Simulation summary

rVV10 predicts that In2S4Te in C2/m, monoclinic has a lowest optical phonon at the zone centre (negative if imaginary) of -43.78 cm⁻¹.